First-principles data

Formula, Space group, Method, Bulk modulus K [GPa]
rhombohedral Mg3RhZn8, R3m, DFT-PBEsol, 94
tetragonal Br4K2Te, I4/mmm, PBEsol+D3, 13
Ca3Mg3In2, P-62m, PET-OMat-S (machine-learned potential), 31
rhombohedral Cu2Pt3, R-3m, PET-MAD-S 1.6 (machine-learned potential), 214
hexagonal Ge2NiTa6, P-62m, PET-OMat-S (machine-learned potential), 194
tetragonal C4Nb4Ti, I4/m, MACE-MPA-0 (machine-learned potential), 248
Sr2Zr2Sb2OF2, I4/mmm, DFT-PBEsol, 69
SrCaF2, R-3m, HISS, 45
Hg3ZnSe2Te2, R3m, DFT-PBEsol, 47
tetragonal B4Ga3P7, I-4m2, DFT-PBEsol, 124
orthorhombic Cu2GeTe4Tl2, Fmm2, MACE-MPA-0 (machine-learned potential), 26
monoclinic Ca6Li2N3NaSe3, C2/m, PET-OMAD-S (machine-learned potential), 59
tetragonal FePt2Ti, I4/mmm, PET-OMat-S (machine-learned potential), 161
Cs2WOBrCl4, I4mm, PET-MAD-S 1.6 (machine-learned potential), 11
hexagonal BiCaCu, P-62m, PET-MAD-S 1.6 (machine-learned potential), 52
orthorhombic Au3In5Sn, Imm2, MACE-MPA-0 (machine-learned potential), 55